Calculations on orthorhombic Mo₂SSe₃ [Imm2] with r2SCAN+D3(BJ) yield a directionally averaged hole effective mass (harmonic mean) of 0.862 m₀.
With PW91, we obtain for CaPbTe2 [P4/mmm] (remark: doubtful) a directionally averaged hole effective mass (harmonic mean) of 0.145 m₀.
With PBEsol+U, we obtain for tetragonal CrLa₂O₆ [I4̄2m] (keeping the La₂MoO₆ lattice) (remark: doubtful) a directionally averaged hole effective mass (harmonic mean) of 3.109 m₀.
Calculations on wurtzite aluminium nitride (uniaxial strain ε = -1.6% along [0001]) with revPBE yield a directionally averaged hole effective mass (harmonic mean) of 0.669 m₀.
Calculations on a sheet of SnPtS2Se2 (+1% uniaxial strain in its plane, at right angles to a shortest lattice vector) with PBEsol yield a directionally averaged hole effective mass (harmonic mean) of 0.390 m₀, a ΔE vs. the undeformed cell of 0.792 meV per atom and an in-plane uniaxial stress (+ tensile, − compressive) of 0.727 N/m.
With PBE+D3(BJ), we obtain for berlinite (aluminium orthophosphate) [P3₂21] (remark: doubtful) a directionally averaged hole effective mass (harmonic mean) of 4.003 m₀.
With GLLB-SC, we obtain for SnGe7S2Se6 [Pm] (+1.6% biaxial strain in the (001) plane) a directionally averaged hole effective mass (harmonic mean) of 0.647 m₀.
With r2SCAN, we obtain for cubic PbHfO3 [Pm-3m] (remark: doubtful) a directionally averaged hole effective mass (harmonic mean) of 0.500 m₀.